Computed values

* Ti3VS3Se5 (P3m1), uniaxially strained by +1.5% along [1-100]: HSE06+D3(BJ) net spin moment 0.1 μB per atom